DFT results

r²SCAN run on Al3Ru2 in I4/mmm, no. 139, Mo at the Al position, energetically preferred site among the inequivalent ones (remark: not checked against measurements) finished: Mo impurity formation energy, referenced to bulk Mo and bulk Al = 1.19 eV
optB88-vdW//rev-vdW-DF2 run on reaction of adsorbed Pt(CH2CHCH2) with adsorbed O to give adsorbed Pt and adsorbed CH2CH(CH2)O on the (111) surface of platinum (remark: the same calculation in rev-vdW-DF2 missed its lab check; the saddle has no imaginary mode on a rigid slab; the saddle is only one stage's, and another may be higher; the barrier may be too low, as DFT didn't follow the whole path; DFT didn't follow the whole path) finished: reaction barrier referenced to the separately adsorbed reactants = 2.21 eV
r2SCAN ΔSCF on r2SCAN+rVV10 geometries run on adsorbate-free β-Si3N4(0001), surface N atom (bonded to 2 Si, and to C of the adsorbate; 0.4 Å below the adsorbate-free surface's top heavy atom) beside intact adsorbed CO2, coverage 0.67 × 10¹⁴ cm⁻² (remark: its lab check passed, but had no case like this; the surface is metastable, as it has a lower form) finished: N 1s BE (vs. E_vac of the adsorbate-free surface, one-point calibration to experiment) = 404.66 eV, N 1s binding energy shift relative to the substrate peak = 2.03 eV, initial-state component of the N 1s binding energy shift with respect to the substrate line = 1.51 eV, N 1s final-state shift vs. the substrate line = 0.52 eV
rev-vdW-DF2//r2SCAN+rVV10 run on Ge(110), with one F on each top Ge atom, etch step (*Ge)(*GeF)GeF2 + HF(g) → (*Ge)GeF3 + *GeHF (HF breaking the Ge-Ge chain bond; once the site has reacted with 1 F2), 1.36 nm² cell (remark: not checked against measurements) finished: adsorption energy E_ads before reaction (negative = exothermic) = -0.38 eV, product energy relative to the separated reactants = -0.27 eV
PBEsol on HSE06 geometries run on 4H-silicon carbide in P63mc, no. 186, pair made of Sc at the Si position and P at the Si position, 4H polytype, charge +1, spin 1/2, on the quasi-cubic site of Si and the quasi-cubic site of Si, about C1 symmetry, nucleus: P with 4 C at 1.75 to 1.83 Å, part of the defect, 5.14 Å from the atom with the most spin (remark: the isotropic part lacks core polarization; in a test radical the isotropic part was over 25% off the all-electron value) finished: ³¹P Fermi contact hyperfine constant = 2.62 MHz, ³¹P dipolar HFC A_dip (A∥ = A_iso + 2A_dip) = 0.25 MHz
r2SCAN molecular dynamics run on GaInAs2, Ga recoil, ZB with CuAu ordering, 4 As nearest neighbours, 144-atom cell, 0 K, PKA direction [0.33 -1 -0.5], 25° off the nearest-neighbour bond, straight-line miss distance 1.0 Å at the As atom 2.3 Å ahead, single run at 24.8 eV finished: residual As vacancy count = 1, residual Ga vacancy count = 0.00, residual In vacancy count = 0.00, total number of atoms left in interstitial, off-lattice or antisite positions = 3, number of replacement atoms (excluding antisites) = 1, final PKA displacement = 4.8 Å
r²SCAN run on clean amorphous HfO2 after replacing O with 2 Br at 0.8 nm⁻², recoil ejection of Br from the surface, Br sitting 0.40 Å below the top atom, 2-fold coordinated to substrate Hf, kicked straight out along the normal, lateral cell area 1.19 nm², 0 K (remark: a learned potential made the glass) finished: mean length of its Br-Hf bonds to the surface before the kick = 2.75 Å, Bader charge on the kicked Br atom before the kick = -0.64 e, avg. Bader charge (bonded Hf neighbors, pre-kick) = 2.57 e
RPBE//r2SCAN+rVV10 run on OH-covered a-SiO2 with 4.1 OH sites per nm², reaction O-H* + O-Al(OH)2* → (O)2Al(OH)* + H2O (condensation; following O-H* + AlMe3 → O-AlMe2* + CH4 and then O-AlMe2* + H2O → O-AlMe(OH)* + CH4 and then O-AlMe(OH)* + H2O → O-Al(OH)2* + CH4; the grafted Al is bonded to one O and one OH of the surface), cell area 1.45 nm² (remark: not checked against measurements; one patch of a glass that a learned potential made) finished: energy of reaction including desorption of the gaseous product = 1.23 eV, best-site reaction energy to the separated products = 0.98 eV, ΔE to the adsorbed products (before desorption) = 0.06 eV, gaseous product desorption energy = 1.17 eV
r2SCAN ΔSCF on r2SCAN+rVV10 geometries run on clean InAs(110) surface, F atom (bonded to In of the surface) of the adsorbed product of the step WF6 → WF5* + F*, coverage 0.64 × 10¹⁴ cm⁻² (remark: its lab check passed, but had no case like this; the product may have lower forms) finished: F 1s BE (vs. E_vac of the adsorbate-free surface, one-point calibration to experiment) = 687.29 eV
r2SCAN-D4/SMD//B3LYP-D4 with 12 explicit outer waters run on aqueous complexation [Ag(SO4)(H2O)3]⁻ + SO4²⁻ = [Ag(SO4)2(H2O)]³⁻ + 2 H2O, ligand, in any protonation state: sulfate (remark: the same calculation in ωB97M-V/SMD missed its lab check; the method's mean absolute error on like measurements is 2.9 log units) finished: log K for binding at 25 °C = -1.9
r²SCAN run on MoC in P-6m2, dissolved K, rich limits set by the pure elements or spontaneous vacancies, ignoring other compounds (remark: this method missed its lab check; this route is in doubt) finished: equilibrium activation energy Q for diffusion via Mo vacancies in the Mo-rich limit, measured from its lowest-energy site = 7.45 eV, equilibrium Ea for Mo-vacancy-assisted diffusion from the ground-state site, C-rich = 7.02 eV
collision-limit rate theory on ωB97M-V//ωB97X-D3(BJ) run on bimolecular gas-phase abstraction step Br + Hf(CH3O)4 → Hf(CH3O)3(HCHO) + HBr (remark: not checked against measurements; no saddle was found, and the real rate may be far lower) finished: log10 of an upper bound on the fraction of collisions that lead to reaction at 100 °C in the high-pressure limit = -1.6, log10 of an upper bound on the fraction of collisions that lead to reaction at 200 °C in the high-pressure limit = -0.6, log10 of an upper bound on the fraction of collisions that lead to reaction at 300 °C in the high-pressure limit = -0.2, log10 of an upper bound on the fraction of collisions that lead to reaction at 400 °C in the high-pressure limit = -0.1